| compound | space group | case | method | remark | result |
|---|---|---|---|---|---|
| (101)-oriented Ga4ZnMn5 surface | P4/mmm, tetragonal | film thickness 7.9 Å | HSE03 | - | magnetization M 2.02 μ_B/atom |
| ordered Sn0.5Ge0.5 | Cm, monoclinic | - | r2SCAN | - | electronic DOS in a window of about ±0.4 eV centered on the Fermi energy 0.081 states/eV per atom |
| Al4ScY | F-43m, cubic | Mg at the Sc position, 1 out of 8 | r2SCAN | - | cell parameter a 7.717 Å; mean distance between the dopant and its 16 nearest neighbours 3.252 Å; relative change in mean atomic volume 0.104 % |
| (10-11)-oriented Ba2N surface | R-3m, rhombohedral | film thickness 13.4 Å | HSE06 | doubtful: it includes the strain energy of another functional's geometry | surface energy 0.23 J m-2 |
| CuSrLiF6 | P312, trigonal | Br at the F position, 1 out of 18 | DD-RSH-CAM | doubtful | calculated largest eigenvalue gap in the neighborhood of the Fermi level 4.518 eV |
| Cd4Ba4P4BrCl3 | R3m, rhombohedral | - | rev-vdW-DF2 | - | mass density 4.573 g/cc; average distance from each atom to its closest neighbor 2.849 Å; cell parameter a 8.857 Å; lattice parameter c 20.99 Å; mean nearest-neighbour (NN) distance of chlorine for a coordination number of 3 3.051 Å; mean nearest-neighbour (NN) distance of bromine for a coordination number of 3 3.206 Å |
| Si7C | Pm, monoclinic | Mg at the Si position (site 2 of 7), 1 out of 28 | PBEsol | - | electronic DOS in a window of about ±0.4 eV centered on the Fermi energy 0.145 states/eV per atom |
| IrMnCrSi | - | (110) thin film, ca. 8 Å thick, outermost chromium exchanged for vanadium | PBEsol | doubtful | magnetization M 0.34 μ_B/atom |
| Au3Ag2In | P-6m2 | (11-20) surface, 8.9 Å film | SevenNet-l3i5 (machine-learned potential) | - | surface energy 0.60 J m-2 |
| Pt2Ni3B2 | C2/m | (110) surface, 8.4 Å film | OFR2 | - | electronic DOS in a window of about ±0.2 eV centered on the Fermi energy 0.620 states/eV per atom |
| TiRh5Ga4 | P4/mmm | (101) surface, 11.5 Å film | HISS | - | calculated E_g 0.00 eV |
| VZrN2 | I4_1/amd, tetragonal | Cr at the vanadium position, 1 out of 8 | HSE06 | not the ground state | electronic DOS in a window of about ±0.4 eV centered on the Fermi energy 0.216 states/eV per atom; spin polarisation in the vicinity of the Fermi level 7.44 %; total spin magnetic moment of the cell 17.45 Bohr magnetons; max. atomic spin moment m_s 2.577 Bohr magnetons |
| GaGe2Sb | I-42d | neutral Li interstitial, 32-atom cell | r2SCAN | - | largest displacement magnitude among host-lattice atoms 0.089 Å |
| (10-10)-oriented Ti2N surface | P-31m, trigonal | film thickness 11.8 Å | PBEsol | - | electron work function 3.27 eV |
| GaCrV6 | Pm-3, cubic | Si at the Ga position, 1 out of 4 | PET-OMat-S (machine-learned potential) | - | energy of substitution -1.17 eV |
| AgCN4H4 | P-1, triclinic | neutral N antisite on the Ag site, periodic cell with 40 atoms | r2SCAN+D3(BJ) | - | mean outward NN displacement Δr around the defect 0.059 Å; largest displacement magnitude among host-lattice atoms 1.431 Å |
| Ba2PtAl | R3m | (11-20) surface, 8.9 Å film | PET-MAD-S 1.6 (machine-learned potential) | - | surface energy 0.53 J m-2 |
| ZnCd4Se4Te | Cm, monoclinic | neutral Te self-interstitial, 30-atom cell, chemical potentials of the pure elements | r2SCAN | - | formation energy E_f 1.93 eV |
| Al2Ga3P3Sb2 | R3m, rhombohedral | - | revTPSS | - | electronic DOS in a window of about ±0.4 eV centered on the Fermi energy 0.044 states/eV per atom |
| Pb3STe2 | C2/m, monoclinic | - | r2SCAN | - | average volume per atom 32.1 Å³/atom |
| (100)-oriented Cu2Ni5Ti surface | I4/mmm, tetragonal | film thickness 9.0 Å | r2SCAN | - | electronic DOS in a window of about ±0.2 eV centered on the Fermi energy 0.766 states/eV per atom |
| CaPdAgZn | R3m | (11-20) surface, 4.4 Å film | r2SCAN | - | electronic DOS in a window of about ±0.2 eV centered on the Fermi energy 0.363 states/eV per atom |
| Pd5ScS | P4/mmm, tetragonal | neutral S self-interstitial, periodic cell with 28 atoms | LDA (VWN) | - | electronic DOS in a window of about ±0.4 eV centered on the Fermi energy 0.442 states/eV per atom |
| (010)-oriented Sn2Ni3CuAu surface | Cm, monoclinic | film thickness 9.8 Å | HSE06 | - | electron work function 4.53 eV |